Computed values

Q: What does r²SCAN give for an O atom (bonded to 1 Ga and 2 Zn; 2.84 Å from the defect) at interstitial H (charge -1; as H on metal; nearest metals Ga at 1.6 Å, In at 2.1 Å, In at 2.7 Å, Zn at 3.3 Å and In at 3.4 Å) in non-crystalline InGaZnO₄ (remark: such values missed their lab check; a learned potential made the glass; usually not the lowest form at this charge)?
A: The C_Q (e²qQ/h) of ¹⁷O is 5.36 MHz and the ηQ is 0.25.